PBEsol gives Zr₄Ni₃Ge (zirconium nickel germanide) [Pmm2] a net spin moment of 0.00 μB per atom.

r²SCAN gives NbCoSi (niobium cobalt silicide) [Pnma] a net spin moment of 0.00 μB per atom.

r²SCAN gives Zn₁₆GaZr₁₈N₃₆ (zinc gallium zirconium nitride) [P3m1] a net spin moment of 0.00 μB per atom.

rev-vdW-DF2 gives SrIrSn₂ intermetallic [Cmcm] a net spin moment of 0.00 μB per atom.

r2SCAN0 predicts that Er6AuAl5O18 [P21] (remark: 4f moments left out) has a net spin moment of 0.07 μB per atom.

r²SCAN gives La₃YO₅Te [P3m1] a net spin moment of 0.00 μB per atom.

r²SCAN predicts that InN (indium mononitride) [P4₂/mnm] has a net spin moment of 0.00 μB per atom.

r2SCAN+rVV10 predicts that Na₂ZrCl₆ (sodium hexachlorozirconate(IV)) [P4₂/mnm] has a net spin moment of 0.00 μB per atom.

PBEsol gives BaNi₂Pt₆HgSi₈ [P1] a net spin moment of 0.00 μB per atom.

r2SCAN+rVV10 gives Mo2Te3Se [P3m1] a net spin moment of 0.00 μB per atom.

r²SCAN gives Lu₂Co₃Ga intermetallic [R3̄m] (remark: the magnetic order is undecided) a net spin moment of 0.64 μB per atom.

r²SCAN predicts that AlB₃₁N₃₂ [P4̄3m] has a net spin moment of 0.00 μB per atom.